{"compound": "hexagonal mercuric oxide", "experiment": "formation enthalpy -89.54 kJ/mol (red hexagonal)", "method": "SevenNet-0 (machine-learned potential)", "remark": "doubtful: it includes the strain energy of another functional's geometry", "E_form [eV per atom]": -0.3}
{"compound": "C2 Si1 W1", "space_group": "Pm, monoclinic", "method": "PET-OMAD-S (machine-learned potential)", "E_form [eV per atom]": 0.3}
{"compound": "Mn-Fe-Pt-Ni compound Mn₂Fe₂PtNi₅", "space_group": "P4mm, tetragonal", "method": "RPBE", "remark": "doubtful: it includes the strain energy of another functional's geometry", "E_form [eV per atom]": -0.1}
{"compound": "CdHgS2", "space_group": "P-4m2", "method": "LDA", "E_form [eV per atom]": -0.5}
{"compound": "HfTi2NiSi4", "space_group": "Pm", "method": "PET-OMat-S (machine-learned potential)", "E_form [eV per atom]": -0.5}
{"compound": "InGa3Sb4", "space_group": "P-4m2", "method": "PBE", "remark": "doubtful: it includes the strain energy of another functional's geometry", "E_form [eV per atom]": -0.1}
{"compound": "Ga1 In1 Se1 Te1", "space_group": "P6̄m2, hexagonal", "method": "LDA", "remark": "doubtful: it includes the strain energy of another functional's geometry", "E_form [eV per atom]": -0.4}
{"compound": "TaCrP8", "space_group": "C2", "method": "TPSS", "remark": "doubtful: it includes the strain energy of another functional's geometry", "E_form [eV per atom]": -0.3}